Simulation summary

Crystal & Space group & Method & Result & experiment \\
\hline
copper oxide CuO & P4$_2$/m & r²SCAN+U & mass per unit volume 6.58 g/cm3; decomposition energy ΔE$_d$ (compound minus competing phases) 48 meV/atom & CuO (tenorite, C2/c): density 6450 kg/m³ \\
zinc ruthenium oxide Zn$_3$RuO$_4$ & I4/mmm & r²SCAN & bulk modulus 205 GPa & - \\
intermetallic LaTiBi(001) slab & P4/nmm & r²SCAN & E$_{vac}$ − E$_F$ 2.52 eV & - \\
zinc gallium oxide Zn$_2$Ga$_2$O$_5$ & P2$_1$ & r²SCAN & computed energy gap 1.85 eV & - \\